Formula, Symmetry, Functional, Result
tetragonal Al₃Au₄AgLa₂, "P4̄m2, No. 115", DFT-r2SCAN, principal component of the electric field gradient at the lanthanum site -5.65 ×10²¹ V/m²; La-site field-gradient asymmetry parameter 0.49; La quadrupolar coupling magnitude 28.2 MHz; highest La NQR frequency 5.88 MHz; principal component of the electric field gradient at the silver site 9.20 ×10²¹ V/m²; Ag-site field-gradient asymmetry parameter 0.00
La2Bi4O9, P-3c1, DFT-r2SCAN, principal component of the electric field gradient at the lanthanum site 12.3 ×10²¹ V/m²; La-site field-gradient asymmetry parameter 0.00; La quadrupolar coupling magnitude 61.2 MHz; highest La NQR frequency 13.1 MHz
orthorhombic Ga₄CoY, "Cmcm, No. 63", DFT-r2SCAN, principal component of the electric field gradient at the yttrium site 4.41 ×10²¹ V/m²; Y-site field-gradient asymmetry parameter 0.21; principal component of the electric field gradient at the cobalt site 2.10 ×10²¹ V/m²; Co-site field-gradient asymmetry parameter 0.60; Co quadrupolar coupling magnitude 21.3 MHz; highest Co NQR frequency 4.40 MHz
tetragonal Al₂PtEuGe, "I4mm, No. 107", DFT-r2SCAN, principal component of the electric field gradient at the europium site 7.06 ×10²¹ V/m²; Eu-site field-gradient asymmetry parameter 0.01; Eu quadrupolar coupling magnitude 154 MHz; highest Eu NQR frequency 46.2 MHz; principal component of the electric field gradient at the aluminum site 2.87 ×10²¹ V/m²; Al-site field-gradient asymmetry parameter 0.47
orthorhombic VTaP, "Pnma, No. 62", DFT-r2SCAN, principal component of the electric field gradient at the tantalum site -4.88 ×10²¹ V/m²; Ta-site field-gradient asymmetry parameter 0.81; Ta quadrupolar coupling magnitude 374 MHz; highest Ta NQR frequency 74.6 MHz; principal component of the electric field gradient at the vanadium site -2.13 ×10²¹ V/m²; V-site field-gradient asymmetry parameter 0.49
HfZrBiSb, P-6m2, r2SCAN+rVV10, principal component of the electric field gradient at the hafnium site -7.62 ×10²¹ V/m²; Hf-site field-gradient asymmetry parameter 0.00; Hf quadrupolar coupling magnitude 621 MHz; highest Hf NQR frequency 133 MHz; principal component of the electric field gradient at the zirconium site -2.95 ×10²¹ V/m²; Zr-site field-gradient asymmetry parameter 0.00
monoclinic AgSr₅Ba, "P2₁/m, No. 11", DFT-r2SCAN, principal component of the electric field gradient at the barium site -3.69 ×10²¹ V/m²; Ba-site field-gradient asymmetry parameter 0.19; Ba quadrupolar coupling magnitude 21.1 MHz; highest Ba NQR frequency 10.6 MHz; principal component of the electric field gradient at the silver site -2.58 ×10²¹ V/m²; Ag-site field-gradient asymmetry parameter 0.14
trigonal InMg₂Ca₆, "P3̄m1, No. 164", DFT-r2SCAN, principal component of the electric field gradient at the magnesium site -0.02 ×10²¹ V/m²; principal component of the electric field gradient at the indium site 3.23 ×10²¹ V/m²; In-site field-gradient asymmetry parameter 0.00; In quadrupolar coupling magnitude 60.4 MHz; highest In NQR frequency 10.1 MHz
rhombohedral GaZnRhSr, "R3m, No. 160", DFT-r2SCAN, principal component of the electric field gradient at the strontium site -8.09 ×10²¹ V/m²; Sr-site field-gradient asymmetry parameter 0.00; Sr quadrupolar coupling magnitude 59.7 MHz; highest Sr NQR frequency 9.94 MHz; principal component of the electric field gradient at the rhodium site 7.54 ×10²¹ V/m²; Rh-site field-gradient asymmetry parameter 0.00
BaZn3(CO3)4, R32, DFT-r2SCAN, principal component of the electric field gradient at the barium site -11.9 ×10²¹ V/m²; Ba-site field-gradient asymmetry parameter 0.00; Ba quadrupolar coupling magnitude 67.9 MHz; highest Ba NQR frequency 34.0 MHz; principal component of the electric field gradient at the zinc site 1.35 ×10²¹ V/m²; Zn-site field-gradient asymmetry parameter 0.26
hexagonal KPb₂C₂O₆F, "P6₃/mmc, No. 194", r2SCAN+rVV10, principal component of the electric field gradient at the potassium site -2.74 ×10²¹ V/m²; K-site field-gradient asymmetry parameter 0.00; K quadrupolar coupling magnitude 3.99 MHz; highest K NQR frequency 2.00 MHz; principal component of the electric field gradient at the lead site 5.43 ×10²¹ V/m²; Pb-site field-gradient asymmetry parameter 0.00
tetragonal Au₆Pd₂Mg, "P4₂/mnm, No. 136", DFT-r2SCAN, principal component of the electric field gradient at the magnesium site 0.30 ×10²¹ V/m²; Mg-site field-gradient asymmetry parameter 0.63; Mg quadrupolar coupling magnitude 1.45 MHz; highest Mg NQR frequency 0.409 MHz; principal component of the electric field gradient at the palladium site -3.25 ×10²¹ V/m²; Pd-site field-gradient asymmetry parameter 0.20